Relaxed structures from a DFT study of Ru(CH3CH(CH2)CH3)Cl(CO)3 adsorbed on Al/Ru-terminated RuAl(110)

They can include metastable forms and reference structures, such as a clean host or a free molecule. Learned potentials proposed many of the starting structures, and made any amorphous part.

A slab (Al56C7ClH9O3Ru57), relaxed in rev-vdW-DF2 with the first 56 atoms held:
133
Lattice="14.6617 0 0 -4.8872 12.0953 0 0 0 27.5" pbc="T T F"
Al 3.665 0 6
Al 10.996 0 6
Ru 1.222 0.864 6
Ru 8.553 0.864 6
Al 6.109 1.728 6
Al 13.44 1.728 6
Ru 3.665 2.592 6
Ru 10.996 2.592 6
Al 1.222 3.456 6
Al 8.553 3.456 6
Ru -1.222 4.32 6
Ru 6.109 4.32 6
Al 3.665 5.184 6
Al 10.996 5.184 6
Ru 1.222 6.048 6
Ru 8.553 6.048 6
Al -1.222 6.912 6
Al 6.109 6.912 6
Ru 3.665 7.776 6
Ru 10.996 7.776 6
Al 1.222 8.639 6
Al 8.553 8.639 6
Ru -1.222 9.503 6
Ru 6.109 9.503 6
Al -3.665 10.367 6
Al 3.665 10.367 6
Ru 1.222 11.231 6
Ru 8.553 11.231 6
Al 0 0 8.116
Al 7.331 0 8.116
Ru 4.887 0.864 8.116
Ru 12.218 0.864 8.116
Al 2.444 1.728 8.116
Al 9.774 1.728 8.116
Ru 0 2.592 8.116
Ru 7.331 2.592 8.116
Al 4.887 3.456 8.116
Al 12.218 3.456 8.116
Ru 2.444 4.32 8.116
Ru 9.774 4.32 8.116
Al 0 5.184 8.116
Al 7.331 5.184 8.116
Ru -2.444 6.048 8.116
Ru 4.887 6.048 8.116
Al 2.444 6.912 8.116
Al 9.774 6.912 8.116
Ru 0 7.776 8.116
Ru 7.331 7.776 8.116
Al -2.444 8.639 8.116
Al 4.887 8.639 8.116
Ru 2.444 9.503 8.116
Ru 9.774 9.503 8.116
Al 0 10.367 8.116
Al 7.331 10.367 8.116
Ru -2.444 11.231 8.116
Ru 4.887 11.231 8.116
Al 3.656 0.01 10.248
Ru 1.233 0.859 10.223
Ru 8.554 0.858 10.205
Al 6.115 1.735 10.175
Al 13.437 1.733 10.201
Ru 3.663 2.594 10.225
Ru 10.989 2.591 10.208
Al 1.212 3.461 10.205
Al 8.547 3.456 10.222
Ru -1.242 4.33 10.217
Ru 6.107 4.323 10.205
Al 3.666 5.19 10.207
Al 10.991 5.189 10.237
Ru 1.217 6.055 10.22
Ru 8.544 6.051 10.21
Al -1.214 6.903 10.226
Al 6.102 6.913 10.201
Ru 3.666 7.791 10.215
Ru 10.992 7.766 10.191
Al 1.235 8.627 10.228
Al 8.565 8.649 10.22
Ru -1.215 9.502 10.217
Ru 6.113 9.504 10.212
Al -3.684 10.369 10.23
Al 3.663 10.361 10.239
Ru 1.238 11.236 10.198
Ru 8.545 11.226 10.206
Al 6.108 12.093 10.201
Al -2.49 8.636 12.181
Al 0.042 10.408 12.171
Al 14.607 0.054 12.284
Ru 12.184 0.868 12.291
Al 9.732 1.747 12.341
Al 2.399 1.76 12.325
Ru 7.261 2.545 12.291
Ru -0.029 2.605 12.298
Al 12.194 3.455 12.345
Ru 2.462 4.303 12.304
Ru 9.759 4.319 12.31
Al 0.045 5.142 12.302
Al 7.333 5.154 12.341
Ru 4.911 6.057 12.303
Al 2.483 6.86 12.303
Al 9.784 6.924 12.324
Ru 7.339 7.765 12.282
Al 4.899 8.649 12.343
Al 7.351 10.354 12.341
Ru 4.912 11.245 12.299
Al 2.462 12.067 12.336
Ru 4.864 0.868 12.416
Al 4.884 3.488 12.356
Ru -2.398 6.069 12.402
Ru 2.419 9.457 12.415
Ru 9.804 9.554 12.402
Ru 0.051 7.705 12.529
Ru -2.455 11.246 12.511
C -0.96 11.864 13.783
C -1.529 7.43 13.919
C 0.812 9.08 13.939
Ru -1.152 9.363 14.269
Cl -3.631 10.097 14.509
O -2.06 6.503 14.553
O 1.85 9.314 14.573
O -0.811 11.524 14.961
H 0.757 6.853 15.479
C -1.12 8.843 16.342
H -1.971 8.155 16.474
C 0.521 6.892 16.553
H -0.3 6.181 16.739
H -1.383 9.835 16.747
H 0.975 8.984 16.8
C 0.134 8.3 17.007
H 1.408 6.54 17.101
C -0.101 8.309 18.532
H -0.934 7.641 18.801
H -0.34 9.319 18.895
H 0.8 7.958 19.058

A slab (Al56C7ClH9O3Ru57), relaxed in rev-vdW-DF2 with the first 56 atoms held:
133
Lattice="14.6617 0 0 -4.8872 12.0953 0 0 0 27.5" pbc="T T F"
Al 3.665 0 6
Al 10.996 0 6
Ru 1.222 0.864 6
Ru 8.553 0.864 6
Al 6.109 1.728 6
Al 13.44 1.728 6
Ru 3.665 2.592 6
Ru 10.996 2.592 6
Al 1.222 3.456 6
Al 8.553 3.456 6
Ru -1.222 4.32 6
Ru 6.109 4.32 6
Al 3.665 5.184 6
Al 10.996 5.184 6
Ru 1.222 6.048 6
Ru 8.553 6.048 6
Al -1.222 6.912 6
Al 6.109 6.912 6
Ru 3.665 7.776 6
Ru 10.996 7.776 6
Al 1.222 8.639 6
Al 8.553 8.639 6
Ru -1.222 9.503 6
Ru 6.109 9.503 6
Al -3.665 10.367 6
Al 3.665 10.367 6
Ru 1.222 11.231 6
Ru 8.553 11.231 6
Al 0 0 8.116
Al 7.331 0 8.116
Ru 4.887 0.864 8.116
Ru 12.218 0.864 8.116
Al 2.444 1.728 8.116
Al 9.774 1.728 8.116
Ru 0 2.592 8.116
Ru 7.331 2.592 8.116
Al 4.887 3.456 8.116
Al 12.218 3.456 8.116
Ru 2.444 4.32 8.116
Ru 9.774 4.32 8.116
Al 0 5.184 8.116
Al 7.331 5.184 8.116
Ru -2.444 6.048 8.116
Ru 4.887 6.048 8.116
Al 2.444 6.912 8.116
Al 9.774 6.912 8.116
Ru 0 7.776 8.116
Ru 7.331 7.776 8.116
Al -2.444 8.639 8.116
Al 4.887 8.639 8.116
Ru 2.444 9.503 8.116
Ru 9.774 9.503 8.116
Al 0 10.367 8.116
Al 7.331 10.367 8.116
Ru -2.444 11.231 8.116
Ru 4.887 11.231 8.116
Al 3.663 0.015 10.245
Al 10.997 0.001 10.204
Ru 1.227 0.856 10.217
Ru 8.561 0.866 10.212
Al 6.116 1.731 10.224
Al 13.442 1.728 10.202
Ru 3.69 2.591 10.215
Ru 11.001 2.588 10.206
Al 1.237 3.453 10.207
Al 8.563 3.462 10.215
Ru -1.215 4.316 10.223
Ru 6.119 4.325 10.212
Al 3.667 5.186 10.204
Al 10.99 5.177 10.169
Ru 1.208 6.055 10.229
Ru 8.546 6.057 10.21
Al -1.238 6.897 10.22
Al 6.102 6.918 10.192
Ru 3.661 7.789 10.217
Ru 10.979 7.771 10.218
Al 1.229 8.64 10.213
Al 8.552 8.656 10.222
Ru -1.236 9.497 10.218
Ru 6.101 9.504 10.214
Al -3.698 10.369 10.226
Al 3.65 10.364 10.241
Ru 1.23 11.248 10.192
Ru 8.544 11.231 10.218
Al -2.532 8.632 12.242
Al 0.027 10.404 12.164
Al 0.005 0.013 12.317
Ru 12.223 0.85 12.299
Al 2.423 1.763 12.304
Al 9.789 1.761 12.342
Ru -0.004 2.581 12.302
Ru 7.358 2.591 12.301
Ru 2.483 4.309 12.303
Ru 9.853 4.363 12.29
Al 0.054 5.125 12.325
Al 7.384 5.16 12.347
Ru 4.932 6.055 12.292
Al 2.493 6.863 12.309
Al 9.761 6.926 12.348
Ru 7.305 7.76 12.285
Al 4.862 8.666 12.345
Al 7.328 10.352 12.336
Ru 4.901 11.255 12.297
Al 2.451 12.083 12.328
Ru 4.891 0.888 12.398
Al 12.236 3.416 12.35
Al 4.922 3.467 12.351
Ru -2.411 6.027 12.41
Ru 2.373 9.459 12.416
Ru 9.766 9.555 12.405
Ru -2.388 11.288 12.426
Ru 0.014 7.736 12.455
C -1.453 7.081 13.791
C 0.686 9.109 13.932
C -1.107 11.488 13.977
Ru -1.262 9.507 14.269
O 4.381 0.342 14.502
O 1.764 9.223 14.542
Cl 10.739 9.324 14.611
O -1.47 7.321 14.996
C -1.368 10.057 16.345
H 0.694 10.69 16.417
H -1.939 10.996 16.378
H 0.635 8.141 16.592
H -1.991 9.248 16.761
C -0.033 10.176 17.07
C 0.53 8.808 17.459
H 1.52 8.909 17.929
H -0.556 12.064 18.056
H -0.14 8.312 18.18
C -0.219 11.051 18.323
H 0.73 11.139 18.874
H -0.965 10.608 19.001

A slab (Al56C7ClH9O3Ru57), relaxed in rev-vdW-DF2 with the first 56 atoms held:
133
Lattice="14.6617 0 0 -4.8872 12.0953 0 0 0 27.5" pbc="T T F"
Al 3.665 0 6
Al 10.996 0 6
Ru 1.222 0.864 6
Ru 8.553 0.864 6
Al 6.109 1.728 6
Al 13.44 1.728 6
Ru 3.665 2.592 6
Ru 10.996 2.592 6
Al 1.222 3.456 6
Al 8.553 3.456 6
Ru -1.222 4.32 6
Ru 6.109 4.32 6
Al 3.665 5.184 6
Al 10.996 5.184 6
Ru 1.222 6.048 6
Ru 8.553 6.048 6
Al -1.222 6.912 6
Al 6.109 6.912 6
Ru 3.665 7.776 6
Ru 10.996 7.776 6
Al 1.222 8.639 6
Al 8.553 8.639 6
Ru -1.222 9.503 6
Ru 6.109 9.503 6
Al -3.665 10.367 6
Al 3.665 10.367 6
Ru 1.222 11.231 6
Ru 8.553 11.231 6
Al 0 0 8.116
Al 7.331 0 8.116
Ru 4.887 0.864 8.116
Ru 12.218 0.864 8.116
Al 2.444 1.728 8.116
Al 9.774 1.728 8.116
Ru 0 2.592 8.116
Ru 7.331 2.592 8.116
Al 4.887 3.456 8.116
Al 12.218 3.456 8.116
Ru 2.444 4.32 8.116
Ru 9.774 4.32 8.116
Al 0 5.184 8.116
Al 7.331 5.184 8.116
Ru -2.444 6.048 8.116
Ru 4.887 6.048 8.116
Al 2.444 6.912 8.116
Al 9.774 6.912 8.116
Ru 0 7.776 8.116
Ru 7.331 7.776 8.116
Al -2.444 8.639 8.116
Al 4.887 8.639 8.116
Ru 2.444 9.503 8.116
Ru 9.774 9.503 8.116
Al 0 10.367 8.116
Al 7.331 10.367 8.116
Ru -2.444 11.231 8.116
Ru 4.887 11.231 8.116
Al 3.656 0.015 10.226
Ru 1.224 0.856 10.218
Ru 8.55 0.866 10.206
Al 6.103 1.725 10.242
Al 13.436 1.723 10.202
Ru 3.678 2.584 10.215
Ru 10.99 2.589 10.212
Al 1.222 3.455 10.203
Al 8.553 3.451 10.212
Ru -1.231 4.315 10.205
Ru 6.117 4.318 10.205
Al 3.672 5.174 10.203
Al 11.008 5.188 10.219
Ru 8.556 6.044 10.209
Ru 1.228 6.065 10.221
Al -1.223 6.894 10.228
Al 6.116 6.91 10.211
Ru 3.669 7.773 10.222
Ru 10.988 7.772 10.194
Al 1.23 8.632 10.248
Al 8.562 8.641 10.23
Ru -1.222 9.509 10.22
Ru 6.112 9.493 10.21
Al -3.677 10.374 10.226
Al 3.674 10.37 10.175
Ru 1.229 11.245 10.2
Ru 8.551 11.214 10.216
Al 6.106 12.083 10.212
Al -2.464 8.59 12.187
Al 0.046 10.396 12.179
Al 7.302 0.028 12.336
Al 14.614 0.047 12.298
Ru 12.188 0.873 12.296
Al 9.757 1.703 12.344
Al 2.381 1.767 12.303
Ru -0.037 2.605 12.302
Ru 7.341 2.608 12.309
Al 4.905 3.452 12.347
Al 12.207 3.468 12.346
Ru 2.475 4.306 12.297
Ru 9.787 4.316 12.29
Al 0.057 5.131 12.28
Al 7.355 5.188 12.338
Ru 4.913 6.026 12.299
Al 2.492 6.87 12.321
Al 9.806 6.904 12.328
Ru 7.346 7.772 12.3
Al 7.299 10.379 12.347
Ru 4.82 11.185 12.288
Ru 4.822 0.854 12.415
Ru -2.373 6.049 12.398
Al 4.915 8.609 12.353
Ru 2.441 9.487 12.418
Ru 9.801 9.535 12.409
Ru 0.025 7.754 12.51
Ru -2.504 11.3 12.516
C 1.09 8.966 13.785
C -3.268 9.91 13.916
C -0.972 11.585 13.929
Ru -1.312 9.63 14.264
Cl -1.414 7.013 14.475
O 4.435 0.403 14.584
O 10.35 9.753 14.568
O 0.818 9.218 14.965
H 11.301 7.893 16.233
C -1.678 10.185 16.299
H -2.573 10.824 16.355
H -0.785 10.796 16.501
H -0.968 8.279 17.018
C -3.12 8.292 17.227
C -1.767 9.005 17.259
H 10.734 8.989 17.503
H 11.527 7.456 17.942
C -1.48 9.525 18.682
H -0.485 9.989 18.746
H -2.229 10.277 18.977
H -1.523 8.699 19.408

A slab (Al56C7ClH9O3Ru57), relaxed in rev-vdW-DF2 with the first 56 atoms held:
133
Lattice="14.6617 0 0 -4.8872 12.0953 0 0 0 27.5" pbc="T T F"
Al 3.665 0 6
Al 10.996 0 6
Ru 1.222 0.864 6
Ru 8.553 0.864 6
Al 6.109 1.728 6
Al 13.44 1.728 6
Ru 3.665 2.592 6
Ru 10.996 2.592 6
Al 1.222 3.456 6
Al 8.553 3.456 6
Ru -1.222 4.32 6
Ru 6.109 4.32 6
Al 3.665 5.184 6
Al 10.996 5.184 6
Ru 1.222 6.048 6
Ru 8.553 6.048 6
Al -1.222 6.912 6
Al 6.109 6.912 6
Ru 3.665 7.776 6
Ru 10.996 7.776 6
Al 1.222 8.639 6
Al 8.553 8.639 6
Ru -1.222 9.503 6
Ru 6.109 9.503 6
Al -3.665 10.367 6
Al 3.665 10.367 6
Ru 1.222 11.231 6
Ru 8.553 11.231 6
Al 0 0 8.116
Al 7.331 0 8.116
Ru 4.887 0.864 8.116
Ru 12.218 0.864 8.116
Al 2.444 1.728 8.116
Al 9.774 1.728 8.116
Ru 0 2.592 8.116
Ru 7.331 2.592 8.116
Al 4.887 3.456 8.116
Al 12.218 3.456 8.116
Ru 2.444 4.32 8.116
Ru 9.774 4.32 8.116
Al 0 5.184 8.116
Al 7.331 5.184 8.116
Ru -2.444 6.048 8.116
Ru 4.887 6.048 8.116
Al 2.444 6.912 8.116
Al 9.774 6.912 8.116
Ru 0 7.776 8.116
Ru 7.331 7.776 8.116
Al -2.444 8.639 8.116
Al 4.887 8.639 8.116
Ru 2.444 9.503 8.116
Ru 9.774 9.503 8.116
Al 0 10.367 8.116
Al 7.331 10.367 8.116
Ru -2.444 11.231 8.116
Ru 4.887 11.231 8.116
Ru 1.22 0.87 10.223
Ru 8.569 0.869 10.194
Al 6.111 1.736 10.213
Al 13.441 1.728 10.206
Ru 3.662 2.574 10.227
Ru 10.998 2.594 10.209
Al 8.544 3.448 10.243
Al 1.22 3.464 10.207
Ru -1.23 4.32 10.21
Ru 6.121 4.313 10.217
Al 3.673 5.182 10.202
Al 10.992 5.182 10.208
Ru 1.222 6.045 10.218
Ru 8.56 6.048 10.214
Al -1.204 6.91 10.22
Al 6.116 6.911 10.202
Ru 3.664 7.783 10.216
Ru 11.004 7.768 10.209
Al 1.216 8.611 10.225
Al 8.561 8.644 10.212
Ru -1.229 9.489 10.217
Ru 6.12 9.518 10.212
Al -3.672 10.364 10.168
Al 3.683 10.361 10.246
Ru 1.216 11.223 10.222
Ru 8.553 11.239 10.212
Al -1.241 12.083 10.22
Al 6.108 12.092 10.209
Al 7.386 0.025 12.176
Al -0.033 10.29 12.245
Ru 12.196 0.865 12.287
Al 2.389 1.794 12.323
Al 9.743 1.759 12.326
Ru -0.03 2.623 12.302
Al 4.835 3.499 12.303
Al 12.193 3.451 12.338
Ru 9.777 4.35 12.308
Ru 2.424 4.358 12.302
Al -0.005 5.198 12.343
Ru 4.91 6.048 12.299
Ru 12.219 6.039 12.287
Al 2.487 6.926 12.316
Al 9.795 6.954 12.349
Ru 7.357 7.765 12.297
Al -2.425 8.624 12.346
Al 4.931 8.611 12.295
Ru 9.847 9.561 12.285
Al 7.375 10.349 12.35
Al 14.628 0.047 12.356
Ru 4.845 0.881 12.448
Ru 7.251 2.551 12.417
Al 7.339 5.171 12.354
Ru 0.061 7.757 12.409
Ru 2.523 9.544 12.419
Ru 4.93 11.23 12.402
Ru -2.457 11.263 12.416
C -1.149 11.826 13.795
C 6.36 1.091 13.921
C 3.146 10.678 13.976
Ru 1.238 11.209 14.267
O 6.765 2.087 14.546
O 4.254 10.885 14.493
Cl 0.215 8.74 14.616
O -0.908 11.732 14.995
H 8.519 0.876 15.909
C 1.655 10.985 16.364
H 2.458 10.241 16.493
H 0.7 10.54 16.684
H 6.146 0.966 16.793
C 8.275 0.664 16.958
C 6.838 0.173 17.129
H 4.098 11.999 17.322
H 8.438 1.587 17.535
C 1.652 12.014 18.621
H 0.605 11.717 18.776
H 2.298 11.213 19.015
H 6.73 0.83 19.208
